r²SCAN gives Mg₃Ni₂Si₄ (C2/m, monoclinic) a per-atom electron population of the occupied Ni(3d) states of 9.0, an EF-referenced center of mass of the occupied Ni 3d partial DOS of -2.71 eV, a per-atom electron population of the occupied Si(3p) states of 3.4 and an EF-referenced center of mass of the occupied Si 3p partial DOS of -3.93 eV. r²SCAN predicts that CoSbS (Pbca, orthorhombic) has a per-atom electron population of the occupied Co(3d) states of 7.9, a centroid of the occupied Co 3d PDOS (E_VBM = 0) of -1.64 eV, a per-atom electron population of the occupied Sb(5s) states of 1.7, a centroid of the occupied Sb 5s PDOS (E_VBM = 0) of -9.37 eV, a per-atom electron population of the occupied Sb(5p) states of 3.1 and a centroid of the occupied Sb 5p PDOS (E_VBM = 0) of -3.72 eV. r²SCAN gives AgGaSn₂ (P4/mmm, tetragonal) a per-atom electron population of the occupied Ag(4d) states of 9.8, an EF-referenced center of mass of the occupied Ag 4d partial DOS of -5.18 eV, a per-atom electron population of the occupied Ga(4s) states of 1.5, an EF-referenced center of mass of the occupied Ga 4s partial DOS of -4.90 eV, a per-atom electron population of the occupied Ga(4p) states of 1.6 and an EF-referenced center of mass of the occupied Ga 4p partial DOS of -4.46 eV. r²SCAN predicts that Ca₆Ga₂N (Fm3̄m, cubic) has a per-atom electron population of the occupied Ga(4s) states of 1.7, an EF-referenced center of mass of the occupied Ga 4s partial DOS of -5.50 eV, a per-atom electron population of the occupied Ga(4p) states of 3.4, an EF-referenced center of mass of the occupied Ga 4p partial DOS of -0.84 eV, a per-atom electron population of the occupied N(2p) states of 4.9 and an EF-referenced center of mass of the occupied N 2p partial DOS of -2.79 eV.